Simulation summary

## the reaction Ru(CH2CHCHCH2)(CO)3* + O* → Ru(CH2CHCHCH)(CO)3* + OH* on Ru(0001)
rev-vdW-DF2 results
remark: this method missed its lab check; a much lower path may exist
Ea relative to separately adsorbed reactants: 2.55 eV

## conversion of H2O* + O* into 2 OH* on the Rh(211) slab
r²SCAN+rVV10//rev-vdW-DF2 results
remark: the same calculation in rev-vdW-DF2 missed its lab check; the barrier may be too low, as DFT didn't follow the whole path; a lower minimum lies just before the saddle; the slab's lower magnetic state isn't used
Ea relative to separately adsorbed reactants: 0.03 eV

## step in which adsorbed CCHO and adsorbed O react to give adsorbed CCO and adsorbed OH on Mo(111)
r²SCAN+rVV10//rev-vdW-DF2 results
remark: the same calculation in rev-vdW-DF2 missed its lab check
Ea relative to separately adsorbed reactants: 1.27 eV

## reaction of adsorbed cyclo[C(CH2)CHCHCHCH] with adsorbed O to adsorbed cyclo[C(CH)CHCHCHCH] and OH on Ir(211)
RPBE//rev-vdW-DF2 results
Ea relative to separately adsorbed reactants: 1.90 eV